{"compound": "paraelectric antimony sulfoiodide", "method": "an optimally tuned hybrid (PBE-based)", "tuned short-range Hartree–Fock exchange fraction [%]": 33.4, "quadratic spread of the Wannier function used to tune the functional [Å²]": 2.79}